First-principles data

According to HSE06 ΔSCF on r2SCAN+rVV10 geometries, a surface O atom (bonded to H and Si, and to Hf of the adsorbate; level with the adsorbate-free surface's top heavy atom) beside the adsorbed product of the step O-Hf(NEtMe)3* + H2O → O-Hf(NEtMe)2(OH)* + HNEtMe (earlier: Hf(NEtMe)4 binds at O-H and loses NEtMe as HNEtMe) on (101)-oriented α-cristobalite SiO$_2$ with a single-silanol surface concentration of 4.9 × 10¹⁴ cm⁻² (coverage 0.61 per nm²) (remark: its lab check passed, but had no case like this; the product may have lower forms) has an O 1s core-level binding energy (CLBE, from the surface's pre-adsorption vacuum level, aligned to one measured peak) of 538.96 eV and a ΔE$_B$(O 1s) relative to the substrate line of 1.00 eV.
At the harmonic transition-state theory on rev-vdW-DF2 level, the reaction Ru(EtCp)(dmpd)* + O* → Ru(dmpd)* + cyclo[C(CH2CH3)(O)CHCHCHCH]* on Ru(0001) precovered with 5.0 O per nm² (1.59 nm² cell, dmpd: 2,4-dimethylpentadienyl) (remark: this method missed its lab check on clean surfaces' barriers; a lower path, on which other bonds change too, may exist; DFT didn't follow the whole path; may be too fast, as any rise to the separated fragments isn't counted) shows a log10(k$_f$/s⁻¹) at 200 °C, per site at unit coverages of -8.0, a log10(k$_f$/s⁻¹) at 300 °C, per site at unit coverages of -4.3 and a log10(k$_f$/s⁻¹) at 400 °C, per site at unit coverages of -1.7.